C28H34N4 [P-1] was studied in r²SCAN+rVV10 shifted to the HSE06 gap, where its refractive index at 589 nm (at 33° from a) equals 1.57, its refractive index at 589 nm (at 39° from c) equals 1.83 and its refractive index at 589 nm (at 40° from b) equals 2.03.
Co3Mn3V2O16 [P1] was studied in r²SCAN+U shifted to the HSE06 gap, where its refractive index at 589 nm (along c) equals 2.89, its refractive index at 589 nm (at 10° from b) equals 3.02 and its refractive index at 589 nm (at 40° from a) equals 3.13.
ZnCrPa2O8 [C2/m] was studied in r²SCAN shifted to the HSE06 gap, where its refractive index at 589 nm (at 26° from c) equals 2.33, its refractive index at 589 nm (along b) equals 2.34 and its refractive index at 589 nm (at 24° from a) equals 2.49.
CoPTe [Pca21] was studied in r²SCAN shifted to the HSE06 gap, where its refractive index at 589 nm (along a) equals 5.85, its refractive index at 589 nm (along b) equals 6.15 and its refractive index at 589 nm (along c) equals 5.82.
K3Ge2Nb3O13 [P-62m] was studied in r²SCAN shifted to the HSE06 gap, where its refractive index at 589 nm (across c) equals 2.04 and its refractive index at 589 nm (along c) equals 2.17.
GaHPo [Cm] was studied in r²SCAN shifted to the HSE06 gap + spin-orbit coupling, where its refractive index at 589 nm (along c) equals 2.98, its refractive index at 589 nm (along a) equals 3.68 and its refractive index at 589 nm (along b) equals 3.69.
Ca2MgFe(CO3)4 [P-1] was studied in r²SCAN+U shifted to the HSE06 gap, where its refractive index at 589 nm (at 28° from b) equals 1.56, its refractive index at 589 nm (at 30° from a) equals 1.77 and its refractive index at 589 nm (at 52° from c) equals 1.78.
Cs2K3PuO6 [C2/m] was studied in r²SCAN shifted to the HSE06 gap, where its refractive index at 589 nm (at 27° from c) equals 1.92, its refractive index at 589 nm (at 49° from a) equals 1.94 and its refractive index at 589 nm (along b) equals 1.94.
Ag3TaF8 [C222] was studied in r²SCAN+rVV10 shifted to the HSE06 gap, where its refractive index at 589 nm (along a) equals 1.64, its refractive index at 589 nm (along b) equals 1.65 and its refractive index at 589 nm (along c) equals 1.68.
Within r²SCAN+U shifted to the HSE06 gap, CaV4O9 [P4/n] is found to have a refractive index at 589 nm (across c) of 1.93 and a refractive index at 589 nm (along c) of 2.20.
EuSc(BO3)2 [R-3] was studied in r²SCAN shifted to the HSE06 gap, where its refractive index at 589 nm (across c) equals 1.92 and its refractive index at 589 nm (along c) equals 1.81.
C10H22MnN4O16P4 [P-1] was studied in r²SCAN+U+rVV10 shifted to the HSE06 gap, where its refractive index at 589 nm (at 35° from a) equals 1.57, its refractive index at 589 nm (at 31° from c) equals 1.68 and its refractive index at 589 nm (at 45° from b) equals 1.71.
MgP4O11 (magnesium ultraphosphate) [Cmce] was studied in r²SCAN shifted to the HSE06 gap, where its refractive index at 589 nm (along a) equals 1.52, its refractive index at 589 nm (along b) equals 1.55 and its refractive index at 589 nm (along c) equals 1.55.
K3Pb2PaO6 [P-3m1] was studied in r²SCAN shifted to the HSE06 gap, where its refractive index at 589 nm (across c) equals 2.11 and its refractive index at 589 nm (along c) equals 2.05.
BaCuHgF6 [C2] was studied in r²SCAN shifted to the HSE06 gap, where its refractive index at 589 nm (at 41° from a) equals 1.52, its refractive index at 589 nm (along b) equals 1.53 and its refractive index at 589 nm (at 49° from c) equals 1.58.
Within r²SCAN shifted to the HSE06 gap, KBaBiO4 [I4mm] is found to have a refractive index at 589 nm (across c) of 2.09 and a refractive index at 589 nm (along c) of 2.20.
Within r²SCAN+rVV10 shifted to the HSE06 gap, CaSnSe3 [R-3] is found to have a refractive index at 589 nm (across c) of 3.53 and a refractive index at 589 nm (along c) of 3.59.
BaGaSb [P3m1] was studied in r²SCAN+rVV10 shifted to the HSE06 gap, where its refractive index at 589 nm (across c) equals 4.29 and its refractive index at 589 nm (along c) equals 3.67.
Within r²SCAN shifted to the HSE06 gap, KVSe2 [R-3m] is found to have a refractive index at 589 nm (across c) of 3.05 and a refractive index at 589 nm (along c) of 2.42.
NaMn2Cl6 [C2/m] was studied in r²SCAN+U shifted to the HSE06 gap, where its refractive index at 589 nm (at 39° from c) equals 1.74, its refractive index at 589 nm (at 42° from a) equals 2.08 and its refractive index at 589 nm (along b) equals 2.31.
AgCu2F8 [I222] was studied in r²SCAN shifted to the HSE06 gap, where its refractive index at 589 nm (along a) equals 2.94, its refractive index at 589 nm (along b) equals 2.00 and its refractive index at 589 nm (along c) equals 2.59.
Within r²SCAN shifted to the HSE06 gap, AgCuHfSe3 [Cmcm] is found to have a refractive index at 589 nm (along a) of 4.13, a refractive index at 589 nm (along b) of 3.50 and a refractive index at 589 nm (along c) of 4.50.
ordered Cs1.5Na0.5Re3C3N3Se4 [Pmn21] was studied in r²SCAN shifted to the HSE06 gap, where its refractive index at 589 nm (along a) equals 2.52, its refractive index at 589 nm (along b) equals 2.53 and its refractive index at 589 nm (along c) equals 2.51.
CaSb2S4 [C2] was studied in r²SCAN+rVV10 shifted to the HSE06 gap, where its refractive index at 589 nm (along b) equals 2.81, its refractive index at 589 nm (at 5° from a) equals 3.16 and its refractive index at 589 nm (nearly perpendicular to the ab plane) equals 3.18.